Within TPSS, PbTiO3 (P4/mbm) (remark: doubtful: it includes the strain energy of another functional's geometry) is found to have an energy relative to the Pm-3m structure of -0.07 meV/atom.